{"formula": "W", "sg": "Im-3m", "case": "Ir on W's site", "xc": "RPBE + defect scattering theory", "residual resistivity in the dilute limit [μΩ cm per at.%]": 8.69}
{"formula": "ZrSi2", "sg": "No. 63", "case": "nitrogen displaced off-center from the silicon lattice site, 4c Si position, closest atom Si at 2.39 Å", "xc": "PBEsol + defect scattering theory", "remark": "not checked against measurements", "residual resistivity in the dilute limit (averaged over directions) [μΩ cm per at.%]": 27.4}
{"formula": "Rh2Si", "sg": "No. 62", "case": "Si(Rh), 4c Rh position, closest atom Si at 2.47 Å", "xc": "r2SCAN + defect scattering theory", "remark": "not checked against measurements", "residual resistivity in the dilute limit (averaged over directions) [μΩ cm per at.%]": 57.2, "residual resistivity in the dilute limit (along a) [μΩ cm per at.%]": 65.2, "residual resistivity in the dilute limit (along b) [μΩ cm per at.%]": 63.3, "residual resistivity in the dilute limit (along c) [μΩ cm per at.%]": 43.1}
{"formula": "Ir", "sg": "No. 225", "case": "Co(Ir)", "xc": "RPBE + defect scattering theory", "remark": "spin-orbit coupling would change it; the functionals differ widely", "residual resistivity in the dilute limit [μΩ cm per at.%]": 1.65}
{"formula": "YAl2", "sg": "No. 227", "case": "Vac(Y)", "xc": "LAK + defect scattering theory", "remark": "not checked against measurements", "residual resistivity in the dilute limit [μΩ cm per at.%]": 44.2}
{"formula": "MoSi2", "sg": "I4/mmm", "case": "Nb on Mo's site", "xc": "PBEsol + defect scattering theory", "remark": "not checked against measurements; only the initial slope, as a whole at.% may add far less; may not be converged with the cell's size", "residual resistivity in the dilute limit (averaged over directions) [μΩ cm per at.%]": 20.0}
{"formula": "Al2Cu", "sg": "No. 140", "case": "Re(Al)", "xc": "PBEsol + defect scattering theory", "remark": "not checked against measurements", "residual resistivity in the dilute limit (averaged over directions) [μΩ cm per at.%]": 18.7}
{"formula": "ScAl3", "sg": "No. 221", "case": "Hf(Sc)", "xc": "LAK + defect scattering theory", "remark": "not checked against measurements", "residual resistivity in the dilute limit [μΩ cm per at.%]": 1.24}